samarium magnesium nitride (SmMg3N3) in R3m, #160
functional: r2SCAN
energy of formation: -0.98 eV per atom

BaWON2 in P3m1, #156
functional: r2SCAN
energy of formation: -1.51 eV per atom

lithium lead niobium oxide (LiPb2NbO5) in P4mm, #99
functional: vdW-DF-cx
energy of formation: -1.95 eV per atom

cerium rhenium iron boride (CeReFeB6) in Pmmm, #47
functional: r2SCAN
energy of formation: -0.48 eV per atom